Calculated properties

[DFT (r2SCAN)] MgZr(PO4)2·4H2O in P-1: C44 = 21.9 GPa, C55 = 31.3 GPa, C66 = 35.1 GPa, C14 = 4.7 GPa, C15 = -1.6 GPa, C16 = 1.4 GPa